Formula & Space group & System & Method & Result & experiment \\
\hline
Lu2O3 & Cmcm & -2% biaxial strain in the (010) plane & r2SCAN meta-GGA & lattice parameter a 3.110 angstrom; length of lattice vector b 10.64 angstrom; cell parameter along the c axis 7.442 angstrom; theoretical density 10.73 g/cc; mean NN distance 2.191 angstrom; minimum first-shell distance around Lu 2.156 angstrom & unstrained Lu2O3 (Ia-3): density 9.42 g/cm³ (theoretical density) \\
ZnPb3Se2Te2 & Cmmm & - & GFN1-xTB (tight binding) & bulk modulus B 77 GPa & - \\
Pb₂SeBr₂ & R-3m & ε_[1-100] = -3.6%, uniaxial & HSE06 hybrid DFT & calculated Eg 2.0 eV & - \\
La₂YScO₆ & P-6m2 & ε_[0001] = -3%, uniaxial & AM05 & E(ε) − E(0) 17.63 meV atom⁻¹; σ_uniaxial (tensile > 0) -9.644 GPa & - \\